compound	system	functional	remark	result
gaseous ZrCl3(CO)	name: carbonyltrichlorozirconium	ωB97M-V//ωB97X-D3(BJ)	not checked against measurements	adiabatic ionization energy (AIE) 7.24 eV
gaseous BMeEt	name: ethyl(methyl)boron	B2GP-PLYP-D3(BJ)//ωB97X-D3(BJ)	-	adiabatic ionization energy (AIE) 5.92 eV
gaseous BH2(NEtMe)	name: (ethylmethylamino)borane	r2SCAN-D4//ωB97X-D3(BJ)	not checked against measurements	adiabatic ionization energy (AIE) 8.77 eV
gaseous N2H4	name: hydrazine	r2SCAN-D4//ωB97X-D3(BJ)	-	adiabatic ionization energy (AIE) 7.67 eV
gaseous CoF4	name: cobalt tetrafluoride	PBE0-D3(BJ)//ωB97X-D3(BJ)	not checked against measurements; the double hybrid and the other functionals disagree; a ground state's spin is unsure	adiabatic ionization energy (AIE) 14.10 eV
gaseous GeClI3	name: chlorotriiodogermane	ωB97M-V//ωB97X-D3(BJ)	not checked against measurements	adiabatic ionization energy (AIE) 9.35 eV; EA_adiab 2.57 eV
gaseous SbO2	name: antimony dioxide	CCSD(T)//ωB97X-D3(BJ)	not checked against measurements; a ground state's spin is unsure	adiabatic ionization energy (AIE) 10.23 eV
gaseous GeH3F	name: fluorogermane	r2SCAN-D4//ωB97X-D3(BJ)	not checked against measurements	adiabatic ionization potential with rearrangement of the cation 10.16 eV
gaseous Co(NO)(CNMe)	name: (methyl isocyanide)(nitrosyl)cobalt	ωB97M-V//ωB97X-D3(BJ)	not checked against measurements; spin-contaminated; a ground state's spin is unsure	adiabatic ionization energy (AIE) 6.09 eV
gaseous SiBrI2	name: bromodiiodosilyl radical	PBE0-D3(BJ)//ωB97X-D3(BJ)	-	adiabatic ionization energy (AIE) 7.41 eV
gaseous CoCp(CO)	name: carbonyl(cyclopentadienyl)cobalt	ωB97M-V//ωB97X-D3(BJ)	a ground state's spin is unsure	adiabatic ionization energy (AIE) 7.19 eV
gaseous GaBr	name: gallium monobromide	B2GP-PLYP-D3(BJ)//ωB97X-D3(BJ)	not checked against measurements	adiabatic ionization energy (AIE) 9.54 eV; EA (vertical) 0.15 eV; EA_adiab 0.28 eV; anion VDE 0.39 eV
gaseous Al2Me6	name: trimethylaluminium dimer	r2SCAN-D4//ωB97X-D3(BJ)	-	adiabatic ionization energy (AIE) 8.18 eV
gaseous C2F3	name: trifluorovinyl radical	ωB97M-V//ωB97X-D3(BJ)	a ground state's spin is unsure	adiabatic ionization energy (AIE) 9.87 eV
gaseous PtCl	name: platinum monochloride	PBE0-D3(BJ)//ωB97X-D3(BJ)	not checked against measurements; includes a large, rough spin-orbit shift	adiabatic ionization energy (AIE) 9.47 eV; EA (vertical) 2.16 eV; EA_adiab 2.16 eV; anion VDE 2.17 eV
gaseous PCl2(NEtMe)	name: dichloro(ethylmethylamino)phosphine	r2SCAN-D4//ωB97X-D3(BJ)	not checked against measurements; the ion is at best metastable	adiabatic ionization energy (AIE) 8.21 eV
gaseous SF5	name: sulfur pentafluoride	B2GP-PLYP-D3(BJ)//ωB97X-D3(BJ)	-	adiabatic ionization energy (AIE) 9.70 eV; EA_adiab 4.04 eV
gaseous AlH(hmds)	name: (bis(trimethylsilyl)amido)hydridoaluminium	ωB97M-V//ωB97X-D3(BJ)	not checked against measurements	adiabatic ionization potential with rearrangement of the cation 5.48 eV
gaseous Ti(OMe)3(OH2)	name: aquatrimethoxotitanium	ωB97M-V//ωB97X-D3(BJ)	not checked against measurements	adiabatic ionization energy (AIE) 5.44 eV
gaseous OPh	name: phenoxyl radical	r2SCAN-D4//ωB97X-D3(BJ)	-	adiabatic ionization energy (AIE) 8.77 eV
gaseous SiCl2(NSi2H6)	name: dichloro(disilylamido)silicon	ωB97M-V//ωB97X-D3(BJ)	not checked against measurements	adiabatic ionization energy (AIE) 6.78 eV
gaseous Zn(CH2tBu)	name: (neopentyl)zinc	ωB97M-V//ωB97X-D3(BJ)	not checked against measurements	adiabatic ionization energy (AIE) 6.73 eV
gaseous S2F10	name: disulfur decafluoride	ωB97M-V//ωB97X-D3(BJ)	-	adiabatic ionization energy (AIE) 11.21 eV; EA_adiab 3.29 eV
gaseous HI	name: hydrogen iodide	r2SCAN-D4//ωB97X-D3(BJ)	not checked against measurements	adiabatic ionization energy (AIE) 10.25 eV; EA_ad (anion is a loosely bound fragment complex) 0.39 eV; anion VDE (anion is a weakly bound complex of fragments) 2.29 eV